Compound & Space group & System & Functional & Remark & Result \\
\hline
monoclinic ReCoSr2O6 & P21/c & neutral antisite cobalt on the strontium sublattice (Co(Sr)), 40 atoms per supercell & r2SCAN & not the ground state; doubtful & net μ$_{spin}$ per cell 11 μB; largest local spin magnetic moment μ$_{spin}$ 2.588 μB \\
TaMoCo5Al & Amm2 & - & PBEsol & - & calculated electronic band gap 0.00 eV \\
NbIr4Al5 & P4/mmm & - & r2SCAN & - & length of lattice vector a 2.967 Å; lattice parameter c 15.96 Å; crystallographic density D$_x$ 11.78 g/cm3; mean nearest-neighbour distance 2.610 Å; shortest interatomic distance d$_{min}$ 2.583 Å \\
ScTlGeBr6 & P312 & - & r²SCAN+rVV10 & - & calculated largest spacing between adjacent energy levels near the Fermi level 2.723 eV; calculated highest occupied to lowest unoccupied eigenvalue gap 2.723 eV \\